formula, system, theory, remark, result
reaction MoCp2Cl2* → MoCpCl2* + (Cp)* on Mo(110), -, RPBE//rev-vdW-DF2, this method puts whole depositions too far uphill, reaction energy at infinite separation of the adsorbed species -2.74 eV
reaction Ru(dmbd)* → Ru(CH3C(CH2)C(CH2)CH2)* + H* on Ru(10-15), "dmbd: 2,3-dimethylbutadiene", optB88-vdW//rev-vdW-DF2, this method puts whole depositions too far uphill, reaction energy at infinite separation of the adsorbed species -0.56 eV
a-InGaZnO4 with 6.9 OH/nm², "reaction O-H* + TiCl4 → O-TiCl3* + HCl (first ligand exchange), periodic surface cell, 1.16 nm²", HSE06-D3(BJ)//r2SCAN+rVV10, not checked against measurements; one patch of a glass that a learned potential made, "best-site reaction energy including product desorption, from separated reactants to separated products (best of the sites found) -1.31 eV"